Ba2SrTl2AsP3 (Cm)
functional: HSE06
cell volume per atom: 29 Å³/atom

Ru<sub>3</sub>WO<sub>8</sub> (Immm)
functional: HSE12
remark: doubtful
theoretical min. direct gap: 1.279 eV